Computed values

We ran MACE-MPA-0 (machine-learned potential) on MnP-type IrSi and found that its lowest optical phonon at the zone centre (negative if imaginary) is 60.19 cm⁻¹.
When BaSrV2O6 (space group P-6m2) is calculated with CHGNet 0.3.0 (machine-learned potential), the lowest optical phonon at the zone centre (negative if imaginary) is -113.1 cm⁻¹.
When O2 Pb1 Sn1 (space group P4mm, no. 99) (+2.4% (001) biaxial strain) is calculated with LDA, the lowest optical phonon at the zone centre (negative if imaginary) is 100.3 cm⁻¹.
When Co1 Ge4 Pd2 Pt1 (space group Pm, no. 6) is calculated with MACE-MPA-0 (machine-learned potential), the lowest optical phonon at the zone centre (negative if imaginary) is 74.81 cm⁻¹.
We ran MACE-MPA-0 (machine-learned potential) on Al2 Cu1 Rh1 (space group P4mm, no. 99) and found that its lowest optical phonon at the zone centre (negative if imaginary) is 111.5 cm⁻¹.
We ran PBE+D3(BJ) on Se (space group P3_121, no. 152) (+1.5% (0001) biaxial strain) and found that its lowest optical phonon at the zone centre (negative if imaginary) is 121.4 cm⁻¹.
We ran PET-OMat-S (machine-learned potential) on hcp Zn (space group P6_3/mmc, no. 194) ([0001] axis strained uniaxially by -1%) and found that its lowest optical phonon at the zone centre (negative if imaginary) is 68.46 cm⁻¹.
We ran PET-OMat-S (machine-learned potential) on Cl5 Tl3 Zn1 (space group I4/mcm, no. 140) and found that its lowest optical phonon at the zone centre (negative if imaginary) is -40.01 cm⁻¹.
We ran PBEsol on InAl2PAs2 (space group I-4m2) (at 1 GPa) and found that its lowest optical phonon at the zone centre (negative if imaginary) is 60.62 cm⁻¹.
We ran LDA on Al1 In1 O3 (space group R3c, no. 161) and found that its lowest optical phonon at the zone centre (negative if imaginary) is 148.8 cm⁻¹.
We ran SevenNet-l3i5+D3(BJ) (machine-learned potential) on InGaS3 (space group R3c) (-1.5% biaxial strain in the (0001) plane) and found that its lowest optical phonon at the zone centre (negative if imaginary) is 48.01 cm⁻¹.
When ordered Sc0.5In0.5N (space group R-3m, no. 166) (-1% (10-10) biaxial strain) is calculated with PBEsol, the lowest optical phonon at the zone centre (negative if imaginary) is 139.6 cm⁻¹.
When 3R-InSe is calculated with PBE+D3(BJ), the lowest optical phonon at the zone centre (negative if imaginary) is 38.54 cm⁻¹.
When Br2 P1 Pb2 Rb1 (space group P-6m2, no. 187) (+2% (0001) biaxial strain) is calculated with PBE, the lowest optical phonon at the zone centre (negative if imaginary) is 26.07 cm⁻¹.
We ran PBEsol on NaCl-type CeO (-0.5% (111) biaxial strain) and found that its lowest optical phonon at the zone centre (negative if imaginary) is 379.4 cm⁻¹.
When C1 Ca1 N2 (space group R-3m, no. 166) is calculated with PBE, the lowest optical phonon at the zone centre (negative if imaginary) is 236.5 cm⁻¹, the mean electronic relative permittivity is 3.346, the long-wavelength refractive index (mean over directions) is 1.829 and the birefringence (extraordinary less ordinary index) is 0.501.